First-principles data

Calculations on SrPdP [P-6m2] with r²SCAN yield a ratio of the second-greatest to the greatest of the three principal plasma energies of 1.